With hybrid DFT (HSE06), we obtain for a C monovacancy complexed with P on the Si site (V_C–P_Si) in 4H-SiC (4H polytype, charge 0, spin 1/2, on the quasi-cubic site of C and the quasi-cubic site of Si, about Cs symmetry, nucleus: C with 4 Si at 1.88 to 1.91 Å, 4.76 Å from the atom with the most spin, mean of 2 alike) an isotropic ¹³C hyperfine coupling a of 34.6 MHz, an axial ¹³C hyperfine coupling b (A∥ = a + 2b) of 4.13 MHz, a net spin on the atom (in its Voronoi cell) of 0.045 electrons, a net s spin on the atom (in its PAW sphere) of 0.005 electrons and a net p spin on the atom (in its PAW sphere) of 0.022 electrons.